Relaxed structures from a DFT study of a Ga vacancy near the interface of Al2SiO5 on GaN(0001)

They can include metastable forms and reference structures, such as a clean host or a free molecule. Learned potentials proposed many of the starting structures, and made any amorphous part.

A periodic cell (Al30Ga74H4N75O76Si15, charge -1, net moment 2 μB), relaxed in r2SCAN:
274
Lattice="11.4785 0 0 -0.4415 11.47 0 0.5053 -0.5656 23.5528" pbc="T T T"
N 3.589 0.92 0.016
N 0.468 1.66 0.046
N 7.237 8.606 0.042
N 0.994 10.132 0.025
N 2.695 3.962 0.076
N 8.074 5.552 0.074
N 10.282 7.845 0.057
N 9.38 10.869 0.069
Ga 8.462 0.723 0.51
Ga 5.388 1.495 0.489
Ga 3.638 7.531 0.545
Ga 10.689 3.002 0.649
Ga 7.573 3.732 0.556
Ga 4.51 4.515 0.573
Ga 1.411 5.295 0.621
Ga 9.876 6.002 0.613
Ga 6.696 6.825 0.629
Ga 5.847 9.831 0.569
Ga 2.816 10.548 0.582
Ga 2.241 2.187 0.678
Ga 0.584 8.33 0.657
Ga 8.937 9.081 0.726
Ga -0.331 11.376 0.714
N 8.477 0.686 2.484
N 5.405 1.446 2.459
N 7.6 3.738 2.517
N 4.517 4.494 2.535
N 3.615 7.555 2.535
N 5.845 9.88 2.531
N 2.755 10.605 2.533
N 2.294 2.184 2.599
N 10.694 2.983 2.577
N 1.421 5.294 2.563
N 9.825 6.038 2.567
N 6.721 6.809 2.582
N 0.563 8.326 2.586
N 8.947 9.098 2.638
N -0.339 11.368 2.616
Ga 6.718 0.19 3.176
Ga 3.642 0.922 3.162
Ga 8.924 2.468 3.188
Ga 5.835 3.225 3.163
Ga 2.746 3.981 3.159
Ga 11.142 4.759 3.219
Ga 8.047 5.524 3.187
Ga 4.945 6.28 3.179
Ga 1.881 7.052 3.239
Ga 10.274 7.813 3.237
Ga 7.157 8.593 3.213
Ga 4.075 9.339 3.185
Ga 1.003 10.114 3.238
Ga 9.365 10.898 3.239
Ga 0.533 1.695 3.29
N 6.733 0.182 5.136
N 3.802 0.766 5.065
N 0.433 1.663 5.148
N 8.915 2.474 5.137
N 5.839 3.233 5.122
N 2.795 4.209 5.065
N 8.045 5.528 5.143
N 4.954 6.289 5.136
N 4.071 9.338 5.147
N 11.133 4.762 5.16
N 1.861 7.064 5.184
N 10.264 7.824 5.182
N 7.154 8.592 5.162
N 0.984 10.111 5.183
N 9.364 10.872 5.177
Ga 11.599 -0.052 5.833
Ga 8.506 0.693 5.795
Ga 5.411 1.474 5.806
Ga 10.728 2.957 5.793
Ga 7.605 3.738 5.776
Ga 4.537 4.5 5.803
Ga 1.397 5.271 5.824
Ga 9.815 6.032 5.786
Ga 6.712 6.803 5.777
Ga 3.639 7.556 5.804
Ga 0.547 8.346 5.837
Ga 8.925 9.1 5.804
Ga 5.827 9.87 5.793
Ga 2.73 10.602 5.846
N 8.505 0.686 7.747
N 5.395 1.46 7.738
N 10.697 2.98 7.747
N 7.6 3.735 7.73
N 4.512 4.515 7.738
N 9.833 6.038 7.73
N 6.707 6.799 7.727
N 3.647 7.56 7.749
N 5.829 9.868 7.748
N 11.571 -0.1 7.803
N 1.435 5.279 7.757
N 0.57 8.358 7.791
N 8.932 9.091 7.758
N 2.752 10.607 7.796
N 2.324 2.205 8.008
Ga 6.725 0.197 8.349
Ga 8.054 5.533 8.317
Ga 3.628 0.937 8.408
Ga 0.561 1.706 8.37
Ga 8.946 2.474 8.375
Ga 5.821 3.245 8.377
Ga 2.749 3.977 8.388
Ga 11.156 4.75 8.37
Ga 4.946 6.28 8.41
Ga 1.891 7.056 8.401
Ga 10.277 7.824 8.373
Ga 7.158 8.582 8.368
Ga 4.072 9.328 8.434
Ga 9.363 10.87 8.428
Ga 0.992 10.146 8.482
N 8.076 5.55 10.246
N 6.724 0.224 10.274
N 8.945 2.494 10.342
N 5.815 3.264 10.323
N 11.17 4.757 10.326
N 1.9 7.06 10.337
N 10.31 7.813 10.314
N 7.149 8.569 10.31
N 3.665 0.886 10.417
N 0.48 1.684 10.384
N 2.751 4.034 10.392
N 4.946 6.262 10.368
N 4.079 9.292 10.388
N 9.312 10.851 10.416
N 0.985 10.168 10.504
Ga 2.293 2.2 10.817
Ga 5.409 1.458 10.946
Ga 7.598 3.794 10.855
Ga 9.835 6.039 10.862
Ga 6.72 6.781 10.895
Ga 5.849 9.886 10.899
Ga 8.448 0.715 10.965
Ga 10.701 3.001 10.981
Ga 1.441 5.3 10.972
Ga 0.587 8.326 10.953
Ga 8.913 9.019 11.015
Ga 11.49 -0.061 11.055
Ga 4.498 4.51 11.051
Ga 3.646 7.522 11.121
Ga 2.828 10.588 11.131
H 9.013 8.648 12.496
O 6.014 10.348 12.613
O 2.239 2.098 12.722
O 7.575 3.837 12.708
O 9.791 5.684 12.716
O 6.835 6.411 12.687
O 8.352 1.091 12.842
O 5.462 1.819 12.81
O 0.961 8.181 12.772
O 11.091 0.366 12.924
O 11.092 3.163 12.902
O 4.176 4.166 12.93
O 1.185 5.464 12.88
O 3.576 7.078 12.906
O 3.309 10.38 12.904
Al 7.113 2.267 13.411
Al 0.63 1.785 13.494
Al 11.14 4.836 13.491
Al 8.187 5.435 13.508
Al 3.858 2.246 13.585
Al 2.153 6.668 13.796
Al 9.513 0.193 13.892
O 8.141 10.103 14.024
Si 6.453 10.087 14.101
Si 0.552 8.828 14.197
Al 6.346 7.049 14.289
Si 2.872 10.79 14.38
Si 4.279 4.767 14.458
O 10.495 8.88 14.499
O 1.325 10.218 14.457
O 3.466 0.89 14.629
O 8.123 7.043 14.628
O 5.943 8.659 14.637
O 8.734 4.49 14.894
O 5.557 5.607 14.867
Al 8.831 8.64 14.854
O 7.115 2.404 15.084
O 4.079 3.25 15.14
O 2.949 5.518 15.111
O 1.163 7.552 15.1
O 6.472 -0.274 15.166
O 0.795 1.735 15.176
O 11.185 5.255 15.273
O 9.733 0.752 15.481
O 3.547 10.282 15.853
Si 9.754 4.765 16.034
Al 0.095 6.762 16.437
O 8.623 9.24 16.429
Al 5.603 -0.367 16.65
Al 1.051 0.824 16.556
Si 6.664 2.442 16.574
Al 3.617 2.409 16.743
O 5.295 1.527 16.84
O 10.1 3.372 16.854
O 0.75 10.582 16.884
Al 9.484 1.388 17.015
O 1.768 3.521 16.966
Al 2.776 5.054 16.965
O 9.691 6.119 16.966
O 6.6 3.897 17.219
O 2.677 0.985 17.293
O 1.458 6.187 17.426
O 11.153 8.15 17.417
Al 2.648 10.647 17.396
O 7.762 1.605 17.523
Al 11.712 3.246 17.698
O 3.886 6.62 17.693
O 6.707 6.79 17.732
O 4.001 3.892 17.752
Si 8.138 9.709 17.838
O 6.524 10.136 17.762
O 11.307 1.396 17.878
Si 0.382 9.429 17.981
O 9.354 -0.271 18.243
Al 8.427 6.741 18.232
O 2.018 9.065 18.202
O 4.202 10.818 18.222
Si 5.317 6.905 18.521
Al 2.407 7.332 18.452
Al 5.556 4.084 18.594
O 8.434 8.45 18.83
O 11.312 4.107 19.156
Al 5.435 10.071 19.22
O 11.23 10.201 19.215
Al 10.743 0.161 19.251
O 8.817 5.307 19.272
O 4.961 8.311 19.274
Al 7.539 1.725 19.381
O 9.166 2.539 19.413
O 5.38 5.588 19.546
O 6.2 2.817 19.632
Si 9.753 4.083 19.653
O 7.083 0.081 19.966
O 2.063 6.96 20.054
O 10.68 0.904 20.903
O 5.348 10.022 21.083
O 1.744 -0.377 21.285
O 7.673 1.98 21.329
O 1.418 2.563 21.291
O 10.112 3.802 21.28
O 2.325 4.725 21.3
O 9.384 7.302 21.293
O 6.356 7.495 21.338
O 2.93 9.042 21.35
O 8.04 9.853 21.334
O 4.61 2.62 21.404
O 0.232 8.639 21.439
Si 6.244 2.936 21.509
O 6.703 4.479 21.489
Al 5.674 5.873 21.506
O 0.263 6.014 21.455
Si 2.427 6.351 21.494
O 4.056 6.676 21.493
Al 4.609 8.434 21.528
Si 6.754 10.799 21.479
Al 9.437 2.135 21.553
Al 0.455 4.229 21.561
Al 7.929 8.138 21.697
Al 0.834 0.986 21.75
Al 3.048 3.204 21.786
Si 1.518 9.586 21.806
Si 10.869 7.311 21.854
H 4.045 0.353 22.548
H 8.539 4.999 22.607
H 9.883 10.227 22.603
N 7.181 -0.343 23.249
N 9.466 1.929 23.435
N 6.318 2.691 23.403
N 2.314 6.522 23.36
N 11.689 4.166 23.497
N 5.476 5.716 23.522
N 4.632 8.732 23.488

A periodic cell (Al30Ga74H4N75O76Si15, charge +3), relaxed in r2SCAN:
274
Lattice="11.4785 0 0 -0.4415 11.47 0 0.5053 -0.5656 23.5528" pbc="T T T"
N 3.603 0.925 0.017
N 7.245 8.638 0.038
N 0.458 1.669 0.053
N 8.071 5.568 0.084
N 10.284 7.863 0.068
N 1 10.168 0.064
N 9.389 10.894 0.102
N 2.703 3.989 0.192
Ga 8.455 0.737 0.498
Ga 5.387 1.504 0.508
Ga 7.598 3.742 0.543
Ga 4.59 4.559 0.506
Ga 1.366 5.379 0.539
Ga 3.646 7.569 0.508
Ga 2.228 2.133 0.613
Ga 10.696 3.015 0.64
Ga 9.87 6.024 0.585
Ga 6.714 6.865 0.603
Ga 0.577 8.368 0.648
Ga 5.856 9.859 0.552
Ga 2.827 10.566 0.6
Ga 8.94 9.1 0.715
Ga -0.333 11.399 0.741
N 8.463 0.701 2.498
N 5.359 1.464 2.529
N 7.62 3.742 2.529
N 4.558 4.539 2.548
N 3.62 7.597 2.533
N 5.846 9.905 2.536
N 2.3 2.216 2.576
N 10.734 2.972 2.626
Ga 2.758 4.042 2.591
N 1.406 5.347 2.553
N 9.83 6.048 2.564
N 6.737 6.836 2.578
N 0.56 8.353 2.591
N 8.959 9.124 2.643
N 2.753 10.671 2.598
N 0.113 -0.044 2.683
Ga 5.855 3.236 3.138
Ga 4.96 6.342 3.133
Ga 6.703 0.205 3.178
Ga 3.598 0.981 3.239
Ga 8.938 2.466 3.17
Ga 11.138 4.777 3.178
Ga 8.049 5.539 3.158
Ga 1.894 7.1 3.2
Ga 10.271 7.828 3.217
Ga 7.164 8.625 3.19
Ga 4.082 9.379 3.175
Ga 1 10.125 3.238
Ga 9.354 10.92 3.229
Ga 0.6 1.729 3.293
N 6.646 0.229 5.148
N 9.018 2.441 5.137
N 5.849 3.223 5.108
N 11.155 4.737 5.136
N 8.034 5.513 5.129
N 4.944 6.331 5.108
N 1.886 7.066 5.158
N 10.258 7.813 5.173
N 7.154 8.631 5.151
N 4.044 9.398 5.15
N 0.969 10.082 5.185
N 9.381 10.921 5.181
N 3.34 1.063 5.325
N 0.855 1.671 5.345
Ga 8.464 0.689 5.808
Ga 5.303 1.496 5.819
Ga 10.789 2.957 5.824
Ga 7.681 3.707 5.77
Ga 9.774 6.039 5.778
Ga 6.748 6.849 5.767
Ga 3.645 7.606 5.814
Ga 0.52 8.348 5.844
Ga 8.929 9.114 5.803
Ga 5.812 9.889 5.801
Ga 11.603 -0.135 5.875
N 2.263 2.058 5.866
Ga 4.851 4.62 5.855
Ga 1.208 5.489 5.886
Ga 2.685 10.604 5.869
N 2.269 2.075 7.463
N 8.483 0.659 7.745
N 5.359 1.439 7.731
N 10.699 2.94 7.738
N 7.597 3.7 7.708
N 4.498 4.478 7.689
N 1.428 5.234 7.72
N 9.827 5.999 7.708
N 6.691 6.766 7.706
N 3.638 7.534 7.741
N 8.919 9.058 7.747
N 5.813 9.844 7.744
N 11.545 -0.167 7.81
N 0.559 8.305 7.782
N 2.723 10.548 7.803
Ga 2.735 3.918 8.273
Ga 8.041 5.506 8.322
Ga 6.707 0.166 8.357
Ga 3.629 0.851 8.368
Ga 0.495 1.623 8.354
Ga 8.927 2.435 8.393
Ga 5.833 3.202 8.389
Ga 11.12 4.716 8.392
Ga 4.936 6.275 8.43
Ga 1.898 7.042 8.427
Ga 10.257 7.789 8.385
Ga 7.143 8.556 8.375
Ga 4.071 9.295 8.453
Ga 0.971 10.082 8.518
Ga 9.32 10.825 8.451
N 2.728 3.94 10.25
N 8.065 5.517 10.232
N 6.693 0.198 10.265
N 3.616 0.884 10.324
N 0.504 1.654 10.302
N 8.941 2.457 10.336
N 5.808 3.237 10.304
N 11.158 4.721 10.307
N 1.889 7.009 10.331
N 10.294 7.778 10.308
N 7.127 8.535 10.302
N 4.925 6.221 10.358
N 4.06 9.262 10.389
N 9.291 10.823 10.414
N 0.963 10.126 10.502
Ga 5.384 1.432 10.935
Ga 2.275 2.163 10.871
Ga 7.595 3.767 10.874
Ga 9.818 6.009 10.879
Ga 6.71 6.746 10.908
Ga 5.833 9.852 10.916
Ga 8.42 0.679 10.985
Ga 10.695 2.965 10.982
Ga 4.479 4.465 11.033
Ga 1.43 5.246 10.956
Ga 0.565 8.275 10.975
Ga 8.891 8.984 11.029
Ga 11.472 -0.099 11.056
Ga 3.632 7.492 11.138
Ga 2.8 10.557 11.123
H 8.998 8.605 12.499
O 6.036 10.348 12.604
O 2.227 2.059 12.716
O 7.56 3.806 12.709
O 9.786 5.64 12.706
O 6.84 6.383 12.681
O 8.344 1.064 12.836
O 5.439 1.797 12.78
O 1.183 5.411 12.846
O 0.964 8.137 12.766
O 11.085 0.357 12.889
O 11.105 3.126 12.861
O 4.121 4.141 12.887
O 3.563 7.038 12.898
O 3.315 10.425 12.871
Al 7.098 2.233 13.417
Al 0.617 1.753 13.519
Al 11.133 4.798 13.505
Al 8.187 5.404 13.533
Al 3.852 2.215 13.599
Al 2.137 6.629 13.797
Al 9.503 0.162 13.896
O 8.145 10.07 14.026
Si 6.457 10.066 14.101
Si 0.549 8.799 14.193
Al 6.343 7.026 14.29
Si 4.263 4.746 14.432
O 1.334 10.185 14.425
Si 2.872 10.774 14.375
O 10.487 8.862 14.464
O 3.445 0.874 14.631
O 8.118 7.006 14.627
O 5.932 8.637 14.612
O 5.555 5.567 14.825
O 8.792 4.442 14.882
Al 8.834 8.604 14.867
O 6.48 -0.28 15.149
O 7.106 2.409 15.08
O 4.081 3.232 15.118
O 2.939 5.492 15.096
O 1.157 7.526 15.089
O 0.797 1.742 15.187
O 11.209 5.235 15.271
O 9.74 0.764 15.461
O 3.558 10.27 15.836
Si 9.782 4.754 16.048
Al 0.094 6.761 16.444
O 8.625 9.194 16.442
Al 5.618 -0.374 16.641
Al 1.078 0.859 16.585
Si 6.689 2.45 16.579
O 5.324 1.53 16.846
Al 3.656 2.403 16.756
O 10.118 3.399 16.928
O 0.761 10.604 16.876
Al 9.508 1.358 17.014
O 1.759 3.519 17.015
Al 2.769 5.045 16.967
O 9.705 6.129 16.952
O 6.635 3.898 17.238
O 2.707 0.994 17.301
O 1.461 6.186 17.427
O 11.163 8.166 17.404
Al 2.66 10.649 17.384
O 7.794 1.619 17.529
O 4.024 3.905 17.733
O 3.899 6.639 17.695
O 6.71 6.812 17.732
Al 0.241 3.26 17.779
Si 8.145 9.704 17.842
O 6.535 10.138 17.754
O 11.312 1.404 17.905
Si 0.396 9.443 17.969
O 9.375 -0.277 18.227
Al 8.436 6.766 18.219
O 2.03 9.074 18.19
O 4.215 10.817 18.207
Al 2.41 7.344 18.431
Si 5.322 6.929 18.522
Al 5.569 4.102 18.588
O 8.433 8.464 18.862
Al 5.446 10.09 19.213
O 11.26 10.202 19.225
Al 10.755 0.147 19.252
O 11.335 4.089 19.284
O 8.829 5.337 19.272
O 4.97 8.323 19.317
Al 7.532 1.732 19.368
O 9.144 2.561 19.491
O 5.396 5.605 19.554
O 6.189 2.828 19.661
Si 9.732 4.11 19.695
O 7.089 0.088 19.948
O 2.076 6.965 20.039
O 10.686 0.913 20.905
O 5.347 10.06 21.096
O 1.778 -0.35 21.317
O 1.432 2.58 21.331
O 10.069 3.843 21.333
O 9.391 7.317 21.306
O 7.647 1.947 21.367
O 2.333 4.748 21.358
O 6.367 7.519 21.35
O 2.926 9.028 21.39
O 8.05 9.904 21.366
Al 9.426 2.148 21.526
O 4.609 2.648 21.48
Si 6.249 2.938 21.491
Al 0.439 4.245 21.477
O 6.704 4.482 21.524
Al 5.69 5.892 21.457
O 0.285 6.044 21.472
Si 2.433 6.387 21.482
O 4.067 6.69 21.514
Al 4.625 8.451 21.487
O 0.233 8.675 21.477
Si 6.754 10.841 21.476
Al 0.829 0.997 21.737
Al 7.942 8.178 21.667
Al 3.045 3.229 21.83
Si 1.527 9.611 21.824
Si 10.877 7.335 21.853
H 4.081 0.332 22.547
H 8.542 5.004 22.615
H 9.915 10.258 22.634
N 7.177 -0.323 23.276
N 9.478 1.94 23.443
N 6.341 2.691 23.443
N 2.318 6.571 23.366
N 11.676 4.178 23.492
N 5.491 5.757 23.528
N 4.637 8.766 23.501

A periodic cell (Al30Ga74H4N75O76Si15, charge +1), relaxed in r2SCAN:
274
Lattice="11.4785 0 0 -0.4415 11.47 0 0.5053 -0.5656 23.5528" pbc="T T T"
N 3.58 0.973 0.085
N 0.497 1.701 0.098
N 2.713 4.007 0.097
N 8.086 5.578 0.085
N 10.289 7.873 0.078
N 7.249 8.647 0.051
N 1.004 10.174 0.073
N 9.404 10.913 0.113
Ga 8.462 0.755 0.51
Ga 5.381 1.526 0.526
Ga 3.647 7.577 0.534
Ga 7.585 3.757 0.555
Ga 4.521 4.559 0.585
Ga 1.437 5.336 0.634
Ga 9.886 6.031 0.616
Ga 6.712 6.863 0.618
Ga 5.857 9.87 0.569
Ga 2.823 10.601 0.625
Ga 2.257 2.265 0.739
Ga 10.704 3.024 0.678
Ga 0.591 8.363 0.66
Ga 8.948 9.115 0.73
Ga -0.31 11.425 0.763
N 8.466 0.714 2.503
N 5.361 1.475 2.537
N 7.615 3.753 2.532
N 3.626 7.618 2.534
N 5.852 9.917 2.542
N 10.731 2.98 2.65
N 4.533 4.556 2.566
N 1.445 5.345 2.592
N 9.842 6.052 2.578
N 6.752 6.846 2.58
N 0.562 8.367 2.593
N 2.75 10.69 2.613
N 0.121 -0.03 2.699
N 2.32 2.318 2.692
N 8.965 9.135 2.651
Ga 6.701 0.222 3.188
Ga 8.933 2.483 3.189
Ga 5.839 3.262 3.159
Ga 11.166 4.788 3.209
Ga 8.058 5.545 3.178
Ga 4.972 6.355 3.155
Ga 1.897 7.116 3.225
Ga 10.279 7.833 3.232
Ga 7.168 8.63 3.206
Ga 4.083 9.393 3.184
Ga 9.358 10.932 3.24
Ga 3.589 1.005 3.264
Ga 0.611 1.743 3.328
Ga 2.792 4.124 3.297
Ga 1 10.13 3.261
N 5.778 3.256 5.118
N 8.066 5.514 5.137
N 4.965 6.344 5.112
N 6.645 0.235 5.154
N 8.987 2.459 5.15
N 11.233 4.734 5.154
N 1.89 7.079 5.166
N 10.26 7.808 5.178
N 7.155 8.62 5.16
N 4.053 9.412 5.151
N 0.961 10.061 5.201
N 9.369 10.915 5.189
N 3.329 1.029 5.347
N 0.831 1.633 5.372
Ga 4.412 4.563 5.673
Ga 1.57 5.237 5.7
Ga 8.46 0.7 5.807
Ga 5.292 1.514 5.81
Ga 10.781 2.974 5.815
Ga 7.597 3.733 5.759
Ga 9.849 6.007 5.77
Ga 6.728 6.806 5.761
Ga 3.653 7.603 5.784
Ga 0.542 8.289 5.84
Ga 8.927 9.095 5.8
Ga 5.818 9.887 5.799
N 2.242 2.008 5.89
Ga 2.681 10.586 5.871
Ga 11.151 11.311 5.88
N 2.257 2.039 7.486
N 4.471 4.464 7.638
N 8.48 0.654 7.748
N 5.352 1.43 7.729
N 10.695 2.93 7.736
N 7.588 3.696 7.704
N 1.452 5.208 7.66
N 9.833 5.991 7.706
N 6.696 6.759 7.707
N 3.642 7.527 7.724
N 8.916 9.049 7.749
N 5.813 9.84 7.746
N 11.538 -0.186 7.821
N 0.558 8.292 7.786
N 2.721 10.531 7.81
Ga 6.7 0.165 8.346
Ga 0.488 1.611 8.345
Ga 5.803 3.225 8.332
Ga 2.736 3.914 8.266
Ga 11.164 4.721 8.329
Ga 8.047 5.498 8.296
Ga 3.624 0.837 8.36
Ga 8.921 2.44 8.371
Ga 4.929 6.233 8.365
Ga 1.894 6.996 8.366
Ga 10.26 7.777 8.368
Ga 7.138 8.542 8.361
Ga 4.069 9.273 8.439
Ga 9.312 10.815 8.444
Ga 0.969 10.06 8.508
N 8.065 5.507 10.217
N 6.692 0.191 10.262
N 3.614 0.871 10.326
N 0.499 1.641 10.303
N 8.938 2.451 10.325
N 5.801 3.23 10.274
N 2.724 3.922 10.255
N 11.165 4.712 10.274
N 4.923 6.205 10.323
N 1.89 6.994 10.299
N 10.294 7.769 10.302
N 7.126 8.527 10.295
N 4.061 9.251 10.382
N 9.285 10.813 10.415
N 0.963 10.113 10.505
Ga 7.584 3.758 10.842
Ga 9.823 5.992 10.842
Ga 5.382 1.434 10.911
Ga 2.272 2.149 10.861
Ga 10.695 2.964 10.949
Ga 1.432 5.235 10.925
Ga 6.702 6.732 10.873
Ga 0.573 8.256 10.949
Ga 5.833 9.844 10.902
Ga 11.47 -0.111 11.045
Ga 8.418 0.677 10.969
Ga 4.476 4.455 11.002
Ga 8.89 8.969 11.017
Ga 3.633 7.47 11.098
Ga 2.803 10.544 11.11
H 8.993 8.597 12.492
O 6.021 10.332 12.599
O 2.222 2.053 12.715
O 7.552 3.804 12.687
O 9.787 5.633 12.683
O 6.838 6.386 12.659
O 8.336 1.063 12.829
O 5.436 1.794 12.768
O 11.101 3.123 12.849
O 1.187 5.406 12.829
O 0.967 8.124 12.757
O 11.079 0.349 12.887
O 4.123 4.136 12.875
O 3.565 7.034 12.873
O 3.312 10.421 12.867
Al 7.093 2.236 13.402
Al 0.609 1.749 13.503
Al 11.138 4.796 13.475
Al 8.183 5.404 13.496
Al 3.851 2.216 13.585
Al 2.134 6.633 13.766
Al 9.496 0.163 13.883
O 8.138 10.071 14.013
Si 6.45 10.06 14.092
Si 0.549 8.792 14.179
Al 6.343 7.025 14.265
Si 4.261 4.747 14.413
O 1.334 10.177 14.418
Si 2.871 10.774 14.367
O 10.488 8.862 14.455
O 3.445 0.873 14.624
O 8.119 7.014 14.606
O 5.931 8.632 14.613
O 5.552 5.57 14.809
O 8.757 4.457 14.867
Al 8.832 8.61 14.851
O 6.475 -0.288 15.146
O 7.101 2.398 15.071
O 4.079 3.235 15.108
O 2.941 5.499 15.08
O 1.152 7.517 15.079
O 0.785 1.723 15.176
O 11.197 5.227 15.249
O 9.726 0.747 15.457
O 3.555 10.269 15.831
Si 9.766 4.746 16.019
Al 0.095 6.749 16.437
O 8.628 9.213 16.425
Al 5.619 -0.367 16.641
Al 1.073 0.835 16.569
Si 6.683 2.449 16.572
Al 3.636 2.411 16.745
O 5.315 1.53 16.836
O 10.11 3.365 16.855
O 9.704 6.11 16.943
O 0.762 10.585 16.864
Al 9.504 1.367 17.003
O 1.781 3.512 16.965
Al 2.784 5.052 16.953
O 6.623 3.903 17.218
O 2.701 0.984 17.29
O 1.468 6.182 17.419
O 11.163 8.153 17.403
Al 2.663 10.641 17.38
O 7.79 1.624 17.527
Al 0.242 3.251 17.703
O 4.023 3.905 17.731
O 3.899 6.633 17.691
O 6.716 6.798 17.732
Si 8.155 9.709 17.834
O 6.545 10.15 17.757
O 11.318 1.399 17.882
Si 0.396 9.433 17.967
O 9.383 -0.274 18.229
Al 8.44 6.752 18.223
O 2.031 9.065 18.184
O 4.218 10.814 18.203
Al 2.412 7.334 18.442
Si 5.326 6.924 18.523
Al 5.573 4.107 18.588
O 8.447 8.459 18.838
O 11.323 4.118 19.158
Al 5.452 10.087 19.215
O 11.263 10.207 19.213
Al 10.764 0.159 19.26
O 8.836 5.332 19.277
O 4.981 8.327 19.288
Al 7.545 1.75 19.382
O 9.167 2.563 19.473
O 6.208 2.845 19.648
O 5.389 5.608 19.555
Si 9.772 4.111 19.668
O 7.1 0.105 19.963
O 2.074 6.984 20.053
O 10.697 0.918 20.918
O 5.356 10.056 21.088
O 1.756 -0.341 21.329
O 1.425 2.594 21.334
O 10.137 3.838 21.301
O 2.34 4.752 21.324
O 9.397 7.329 21.312
O 7.667 1.987 21.366
O 4.619 2.614 21.436
O 6.364 7.527 21.361
O 2.93 9.063 21.385
O 8.05 9.899 21.364
Al 9.445 2.163 21.539
Si 6.247 2.951 21.517
O 6.696 4.496 21.52
Al 5.679 5.902 21.499
O 0.293 6.048 21.489
Si 2.429 6.383 21.497
O 4.062 6.71 21.514
Al 4.616 8.469 21.531
O 0.24 8.678 21.482
Si 6.758 10.842 21.484
Al 0.472 4.255 21.589
Al 7.941 8.176 21.694
Al 0.84 1.018 21.784
Al 3.063 3.229 21.802
Si 1.528 9.623 21.84
Si 10.881 7.341 21.871
H 4.02 0.419 22.617
H 8.557 5.02 22.617
H 9.932 10.276 22.646
N 7.178 -0.307 23.274
N 9.486 1.96 23.45
N 6.323 2.718 23.449
N 2.324 6.558 23.379
N 11.707 4.192 23.542
N 5.487 5.756 23.541
N 4.632 8.787 23.513
